[transition-state theory on rev-vdW-DF2//r2SCAN+rVV10] bare Ru(0001), TiBr4 adsorbed on a full inhibitor layer of aniline (bound by aniline → C6H6N* + ½ H2; 1.9 per nm²), 1.57 nm² cell (remark: not checked against measurements; with estimated vibrations): Arrhenius activation energy of molecular desorption (400 °C) = 1.20 eV, log10 of the rate constant of molecular desorption in s⁻¹ (250 °C) = 5.9, log10 of the rate constant of molecular desorption in s⁻¹ (400 °C) = 8.5, log10 of the rate constant of molecular desorption in s⁻¹ (550 °C) = 10.1
[rev-vdW-DF2//r2SCAN+rVV10] bare Cu(111), reaction HfCl4 → HfCl3* + Cl* at a full inhibitor layer of phenol (bound by phenol → C6H5O* + ½ H2; 4.7 per nm²), less one molecule per cell,, 1.48 nm² cell (remark: not checked against measurements; the inhibitors move aside, over an unknown barrier): reaction energy (from the separated reactants to the adsorbed products) = 0.11 eV
[transition-state theory on optB88-vdW//r2SCAN+rVV10] TiN (100), bare, reaction [C4H4N]* + Mo(CO)6 → [C4H4N]Mo(CO)5* + CO at a full inhibitor layer of pyrrole (bound by pyrrole → C4H4N* + ½ H2; 3.9 per nm²), 1.78 nm² cell, gas at 10 Pa (remark: not checked against measurements; an unconfirmed saddle; other bonds change too; with estimated vibrations): log10 of the reverse rate constant in s⁻¹ (250 °C) = 9.1
[transition-state theory on ωB97M-V//r2SCAN+rVV10] a-SiO2 (4.1 OH/nm²), reaction O-H* + Mo(MeCp)(CO)2(NO) → O-Mo(CO)2(NO)* + MeCpH (Mo(MeCp)(CO)2(NO) = dicarbonyl(methylcyclopentadienyl)(nitrosyl)molybdenum) at a full inhibitor layer of acetic acid (bound by AcOH + OH* → C2H3O2* + H2O; 3.4 per nm²), 1.45 nm² cell, gas at 10 Pa (remark: not checked against measurements; one patch of a glass that a learned potential made; the slab has a lower form; with estimated vibrations): log10 of the rate constant of the reaction from the adsorbed state in s⁻¹ (250 °C) = -14.1
[ωB97M-V//r2SCAN+rVV10] a-HfO2 (6.7 OH/nm²), reaction [C6H6N]* + GaMe3 → Me* + [C6H6N]GaMe2 (GaMe3 = trimethylgallium) at a full inhibitor layer of aniline (bound by aniline + OH* → C6H6N* + H2O; 4.2 per nm²), 1.19 nm² cell (remark: not checked against measurements; from a constrained structure, not a true saddle; one patch of a glass that a learned potential made): transition-state energy (relative to the separated reactants) = 1.01 eV, activation barrier (from the adsorbed state) = 1.64 eV
[r2SCAN+rVV10] bare W(110), WOCl4 adsorbed on a full inhibitor layer of (dimethylamino)trimethylsilane (bound by SiMe3(NMe2) → SiC5H14N* + ½ H2; 2.0 per nm²), 1.48 nm² cell: shortest distance from the molecule's O to the surface's W = 2.06 Å, shortest distance from the molecule's W to the surface's W = 2.82 Å, height of the precursor's W above the undisturbed layer's top heavy atom = -2.0 Å, net Bader charge of the adsorbed molecule = -1.93 e